formula & case & method & remark & segregation energy ΔE$_{seg}$ from a bulk Mo substitutional site (negative if bound) [eV] \\
\hline
Pb solute at the Σ5(210)[001] STGB in bcc Mo & substituting on the most compressed Mo site, one solute atom per 0.89 nm² & DFT-r2SCAN & this method missed its lab check & -0.62 \\